Computed values

When Co4LiZnGe2 (P4/mmm) is calculated with HSEsol (remark: doubtful: it includes the strain energy of another functional's geometry), the mixing enthalpy with respect to P4/mmm Co2ZnGe and P4/mmm Co2LiGe is -57.86 meV/atom. When the (110) surface of BaScAgS2Se (Cmcm) (7.7 Å film) is calculated with hybrid DFT (HSE06), the calculated electronic band gap is 2.9 eV. We ran SCAN+rVV10 on the (11-20) surface of B3P2As (P3m1) (9.8 Å thick) and found that its calculated electronic band gap is 0.7 eV. When the (001) surface of Ti5Se4 (I4/m) (3.4 Å film) is calculated with HSEsol (remark: doubtful: it includes the strain energy of another functional's geometry), the surface energy per unit area is 1.3 J/m². When a neutral vacant Mo site (next to 1 Al, 10 Mo and 3 Ti) in TiMo6Al (C2/m) (24-site supercell, all Δμ = 0 relative to the elemental phases) is calculated with DFT (r2SCAN), the E_form is 3.6 eV. When neutral W on the Nb site (site 3 of 3) in a sheet of Nb3WSe8 (36-site supercell, all Δμ = 0 relative to the elemental phases) is calculated with rev-vdW-DF2 (remark: doubtful: it includes the strain energy of another functional's geometry), the E_form is 1.0 eV. When Sr3PdP4 (Immm) is calculated with r²SCAN+SOC, the electronic DOS in a window of about ±0.4 eV centered on the Fermi energy is 0.257 states/eV per atom. When the (3 1 1) surface of L12 CrPt3 (5.8 Å thick) is calculated with DFT (r2SCAN), the net spin moment is 0.8 Bohr magnetons per atom. We ran HSEsol on the (1 0 0) surface of ScMnRuSi2 (I-4m2) (7.7 Å thick) and found that its calculated electronic band gap is 0.0 eV. When Hf3Cr3AsP2 (P-62m) is calculated with r²SCAN+rVV10, the ΔEf is -0.8 eV atom⁻¹. When the (110) surface of Ba3Au (Cmcm) (12.6 Å film) is calculated with TM, the electronic DOS in a window of about ±0.2 eV centered on the Fermi energy is 1.372 states/eV per atom. We ran BLYP on Co-site Ga in Co2HfSi2 (I4/mmm) (1 of 10 replaced) and found that its electronic DOS in a window of about ±0.4 eV centered on the Fermi energy is 0.565 states/eV per atom. When BaAuGe (P2_13) is calculated with DFT (LDA), the electronic DOS in a window of about ±0.4 eV centered on the Fermi energy is 0.496 states/eV per atom. When W2TiVO8 (Imm2) is calculated with DFT-PBEsol, the V/N is 11 Å3/atom. We ran PET-OMat-S (machine-learned potential) on Ru3Co2Al5 (P2/m) and found that its V/N is 13 Å3/atom. When Mn substituting for Mg in MgLa2N2 (I4/mmm) (1 in 5) is calculated with DFT-PBEsol, the electronic DOS in a window of about ±0.4 eV centered on the Fermi energy is 0.378 states/eV per atom, the spin polarization around the Fermi energy is -7.84 %, the total spin moment per cell is 3.128 Bohr magnetons and the highest spin moment of any atom is 2.806 Bohr magnetons. When neutral Pt on the Ga site (8-fold site) in La2ScPt4Ga3 (P-4m2) (30-site supercell, all Δμ = 0 relative to the elemental phases) is calculated with DFT-PBEsol, the E_form is 0.0 eV. We ran AM05 on La2PSe (C2/c) and found that its electronic DOS in a window of about ±0.4 eV centered on the Fermi energy is 0.406 states/eV per atom. We ran DFT (LDA) on a sheet of Sc2Sb2Se3Te3 (Cm) (N = 2 layers) (remark: doubtful) and found that its valence band maximum below the vacuum level is 4.4 eV. We ran DFT-PBEsol on Sn substituting for Nb (next to 7 Mo and 1 Nb) in Nb9Mo7 (Pm-3m) (1 in 18) and found that its electronic DOS in a window of about ±0.4 eV centered on the Fermi energy is 0.761 states/eV per atom. When a (100) film of TaSiP (~8 Å thick, indexed on the ordered crystal's axes) is calculated with DFT (r2SCAN), the work function Φ is 4.7 eV. When a sheet of ScAgP2Se6 (P-31c) (number of layers: 1) is calculated with DFT (LDA), the valence band maximum below the vacuum level is 5.8 eV. We ran PBEsol+D3(BJ) on S-site O in BaAg2SiSTe3 (P1) (1 of 4 replaced) (remark: doubtful: it includes the strain energy of another functional's geometry) and found that its ΔE_sub is -1.7 eV. When Zr4Cu3AuIn4 (P-43m) is calculated with DFT (r2SCAN), the mixing enthalpy with respect to F-43m ZrAuIn and F-43m ZrCuIn is 10.19 meV/atom.